DFT results

r²SCAN gives PuCoSn in No. 189 a 6d-projected electron count per Pu site in the occupied bands of 2.7, an occupied Pu 6d band center relative to the Fermi level of -2.69 eV, a 5f-projected electron count per Pu site in the occupied bands of 5.3, an occupied Pu 5f band center relative to the Fermi level of -1.02 eV, a 3d-projected electron count per Co site in the occupied bands of 7.8 and an occupied Co 3d band center relative to the Fermi level of -1.80 eV.